According to r²SCAN, a Si dangling bond (backed by two Si and one Ge, a centre of the Pb family) near the interface of SiO₂ layer on Si₀.₅Ge₀.₅(001) strained to match silicon in-plane (0.9 Å into the Si0.5Ge0.5 from interface 1, total charge -1, reaction: Si-H + H in a bond of the channel → bare Si + H2) (remark: one path at one site in one model; the bonds that change differ from those named; the same calculation in HSE06 missed its lab check) has an energy of the initial state relative to the neutral dangling bond alone, H2 in the gas and an electron at the conduction edge of Si0.5Ge0.5 of -0.23 eV and an energy of the transition state relative to the neutral dangling bond alone, H2 in the gas and an electron at the conduction edge of Si0.5Ge0.5 of 0.59 eV.